According to PBEsol, the (100) surface of CsRbOsO4 (cesium rubidium osmium oxide) (I-4) (thickness t = 16.6 Å) has a calculated band gap of 1.03 eV.

According to r²SCAN+SOC, V_Pd^0 (site 3 of 4) in HfPd9Sn2 intermetallic (P4/mmm) (24 atoms per supercell, pure elements as reference) (remark: doubtful: it includes the strain energy of another functional's geometry) has a formation energy of 1.38 eV.

At the HISS level, a film, in (110) orientation, of HfAuAg intermetallic (thickness of about 8 Å, with substitution of the outermost Ag by Hg) shows a work function of 4.58 eV.

According to PBEsol+DMFT, Sb_i^0 in LaNiSb2 (lanthanum nickel antimonide) (P4/nmm) (32-atom simulation cell) has a largest lasting moment of a d shell in the paramagnet of 0.063 μB and a largest instantaneous moment of a d shell of 0.953 μB.

According to r2SCAN, Sc3AlN4 (P-43m) has an elastic Debye temperature of 564.1 K.

At the r²SCAN+SOC level, Sb_Au in Pd2AuSe3 (palladium gold selenide) (P-3m1) (sublattice concentration 1/6) (remark: doubtful: it includes the strain energy of another functional's geometry) shows a substitution energy of -0.87 eV.

According to MS-B86bl, V2GaC (vanadium gallium carbide) (R3m) has a density of states within about 0.4 eV of the Fermi level of 0.527 states/eV per atom.

According to r2SCAN, Rh substituting for Ir in BaIrSnGe (P4/nmm) (1 in 8) has a density of states within about 0.4 eV of the Fermi level of 0.385 states/eV per atom.

According to PET-OMat-S (machine-learned potential), Pt5Ga3 intermetallic (Pbam) has a bulk modulus of 180 GPa.

At the r²SCAN+rVV10 level, Br_O in 2H-BaNiO3 (P6_3/mmc) (8.33% Br doping) shows a calculated widest gap near the Fermi level of 0.877 eV and a calculated gap between filled and empty levels of 0.877 eV.

According to r2SCAN, V_As^0 in Yb4Rh7As6 (ytterbium rhodium arsenide) (Im-3m) (34 atoms per supercell, pure elements as reference) has a formation energy of 2.56 eV.

At the vdW-DF level, the (11-20) surface of RhCoCu2Al6 intermetallic (P3m1) (thickness t = 8.1 Å) shows a work function of 4.43 eV.